crystal	space group	theory	result
C20H14N6PdS4	P-1, No. 2	r2SCAN+rVV10	energy separation between the two highest valence bands 0.75 eV
VMo5Cr4	P4/mmm, No. 123	DFT-r2SCAN	reflectance (λ = 450 nm) 59 %; reflectance (λ = 550 nm) 61 %; reflectance (λ = 633 nm) 61 %; reflectance (λ = 650 nm) 61 %
Ge14Si15P3	P1, No. 1	DFT-r2SCAN	worst-axis ρ0λ 116 ×10⁻¹⁶ Ω m²
KPuBr5	C2/c, No. 15	r2SCAN+rVV10	formation enthalpy -1.67 eV/atom
CsCuAl2Br8	P-3, No. 147	r2SCAN+rVV10	first-neighbor distance r(Al–Br) 2.31 Å; first-neighbor distance r(Cu–Br) 2.67 Å; first-neighbor distance r(Cs–Br) 3.82 Å
BaScHO2	P3221, No. 154	DFT-r2SCAN	theoretical band gap 4.32 eV
K2BaSrI6	R3	r2SCAN+rVV10	mean net atomic charge of K from Bader analysis 0.84 e; mean net atomic charge of Ba from Bader analysis 1.52 e; mean net atomic charge of Sr from Bader analysis 1.56 e; mean net atomic charge of I from Bader analysis -0.79 e
ScNbFe4	F-43m, No. 216	DFT-r2SCAN	per-atom electron population of the occupied Sc(3d) states 1.9; centre of gravity of the occupied Sc 3d states with respect to the Fermi energy -2.14 eV; per-atom electron population of the occupied Nb(4d) states 4.3; centre of gravity of the occupied Nb 4d states with respect to the Fermi energy -2.52 eV; per-atom electron population of the occupied Fe(3d) states 6.8; centre of gravity of the occupied Fe 3d states with respect to the Fermi energy -2.60 eV